Computed values

Crystal, System, Method, Remark, Bader charge of the attacked Ca [e], Bader charge of the leaving O [e], Bader charge of the molecule's N [e], Bader charge of the transferred H [e]
glassy CaMgSi2O6, "reaction Ca-O + NH3 → Ca-NH2 + H-O of one molecule with one Ca-O bond, at one 2.44 Å bond picked as typical, with the attacked Ca bonded to 5 O, and the leaving O to 1 Si, 1 Mg and 2 Ca at angles of 90°, 95° and 123° to the bond, in the product", r2SCAN+rVV10, a learned potential made the glass; other bonds change too, 1.65, -1.55, -1.51, 0.64